First-principles data

When NaSr6O6F [R-3] is calculated with PBEsol, the calculated band gap is 3.64 eV. We ran r²SCANh on orthorhombic Sr₂WO₅ [Pnma, orthorhombic] and found that its net magnetic moment is 0.00 μB per atom.